Calculated properties

| Formula | Space group | System | Method | Remark | Result |
|---|---|---|---|---|---|
| TiAl | P4/mmm | C migration by the interstitial mechanism, at the highest saddle for diffusion in three dimensions, C next to 3 Al and 3 Ti | r2SCAN | run without spin, though r2SCAN would give the crystal moments | ħω of C (softer of two modes perpendicular to the path, fixed host) 39 meV; higher vibrational energy ħω of C perpendicular to the migration path (host atoms fixed) 108 meV |
| cubic molybdenum | Im-3m | interstitial C (C_i) diffusion, highest-energy TS for 3D migration, C neighbors: 4 Mo | r2SCAN | - | ħω of C (softer of two modes perpendicular to the path, fixed host) 81 meV; higher vibrational energy ħω of C perpendicular to the migration path (host atoms fixed) 81 meV |
| cubic rhodium metal | Fm-3m | interstitial C atom (C_i), lowest-energy site, C coordinated by 6 Rh | r2SCAN | - | ħω_min of the three C normal modes (frozen host) 70 meV; C LVM energy (middle of 3 modes, fixed host) 70 meV; energy of the highest of the three local vibrational modes of C in a frozen host lattice 70 meV |